Calculations on Pb₂RuNbO₆ (space group P4/mmm) (biaxially strained by -2% in the (001) plane) with PBE yield a lattice parameter a of 3.972 Å, a c lattice constant of 8.125 Å, a density ρ of 9.124 g/cm^3, an average distance from each atom to its closest neighbor of 2.130 Å, a minimum distance from O to its nearest neighbors of 1.986 Å and a distance from O to its farthest first-shell neighbor of 2.064 Å.
With PET-OMat-S (machine-learned potential), we obtain for Rb6MnO4 (space group P63mc) (remark: not the ground state) an arithmetic mean of the Voigt and Reuss shear moduli of 11.25 GPa, a VRH Young's modulus of 29.27 GPa, an elastic modulus C11 of 37.65 GPa, an elastic modulus C12 of 15.59 GPa, an elastic modulus C13 of 15.64 GPa and an elastic modulus C33 of 54.69 GPa.
With r2SCAN, we obtain for Ga₂SbCl (space group P6̄m2) a N(E) within ~0.2 eV of E_F of 0.226 states/eV per atom.
Calculations on B₄NPAs₂ (space group Pmm2) (3 GPa) with PBE+D3(BJ) yield a cell volume per atom of 13.4 Å^3/atom.